The band of the Si-Cl stretch of Cl bonded to Si (mixed with the motion of the slab's own bonds; one mode per cell) at the reacting site before the step Cl* + H* → HCl(g) (with both atoms from the first of two neighbouring top atoms that aren't dimerised (SiH-Cl and SiH-H); each site atom also has an outer H) on Si(001)-(2×1) surface terminated with hydrogen except at the reaction site (2.4 nm² cell) was studied in r2SCAN+rVV10, where its ⟨d⟩ of the stretching bonds equals 2.072 angstrom and its bond-projected interatomic force constant in Cartesian coordinates equals 13.7 eV/Å². The band of the antisymmetric C-H stretch of CH3 bonded to Si (6 modes per cell) at the reacting site after the step O-H* + SiMe3(NMe2) → O-SiMe3* + HNMe2 on dehydrated amorphous SiO₂ with strained, exposed Si and a free OH density of 1.4 nm⁻² (1.5 nm² cell) was studied in r2SCAN+rVV10 (remark: one small patch, and a learned potential made the glass; the product may have lower forms), where its ⟨d⟩ of the stretching bonds equals 1.094 angstrom and its bond-projected interatomic force constant in Cartesian coordinates equals 30.0 eV/Å². Within GGA-PBEsol, the band of the N-H stretch of hydrogen-bonded NH bonded to two Si (2 modes per cell) at the reacting site after the step N-H* + SiMe2(NMe2)2 → N-SiMe2(NMe2)* + HNMe2 on β-Si3N4(0001) with 6.0 NH2 and 6.0 NH per nm² (1.5 nm² cell) (remark: the product may have lower forms) is found to have a ⟨d⟩ of the stretching bonds of 1.042 angstrom.